First-principles data

r²SCAN predicts that Sc3RhInGa2Ge2 [Amm2] has a B0 of 106 GPa.
r²SCAN predicts that Pt3 Sb1 [I4/mmm] has an ε1 at 633 nm of 16 and an imaginary permittivity ε″ at 633 nm of 45.
r²SCAN predicts that Bi1 Ga1 O5 Zr1 [C2/c] has a calculated minimum vertical band gap in the presence of SOC of 2.13 eV.
r²SCAN gives As2 N1 Zr6 [C2/m] an interband part of Im ε(ω) at a photon energy of 0.5 eV of 52, an interband part of Im ε(ω) at a photon energy of 0.75 eV of 36, an interband part of Im ε(ω) at a photon energy of 1 eV of 24, an interband part of Im ε(ω) at a photon energy of 1.25 eV of 24, an interband part of Im ε(ω) at a photon energy of 1.5 eV of 21 and an interband part of Im ε(ω) at a photon energy of 2 eV of 22.
r²SCAN predicts that C1 Cr2 Mn1 [Cmcm] has a net magnetic moment μ of 0.00 Bohr magnetons per atom.
r²SCAN gives As1 C1 Hf2 [R3m] an EFG tensor eigenvalue Vzz for C of 0.08 ×10²¹ V/m², an EFG asymmetry parameter η at the C site of 0.00, an EFG tensor eigenvalue Vzz for As of -1.83 ×10²¹ V/m², an EFG asymmetry parameter η at the As site of 0.00, a magnitude of CQ(As) of 13.7 MHz and a highest As NQR frequency of 6.87 MHz.
r²SCAN gives Li4ScPu3Se8 [R-3m] a mean Bader atomic volume of lithium of 4.2 Å^3, a mean Bader atomic volume of scandium of 11.2 Å^3, a mean Bader atomic volume of plutonium of 21.0 Å^3 and a mean Bader atomic volume of selenium of 35.6 Å^3.
r²SCAN gives CaNi4Al8 [I4/mmm] a Fermi-level DOS projected onto Ca 3d orbitals (per eV per Ca atom) of 0.28, a Fermi-level DOS projected onto Ni 3d orbitals (per eV per Ni atom) of 0.38 and a Fermi-level DOS projected onto Al 3p orbitals (per eV per Al atom) of 0.19.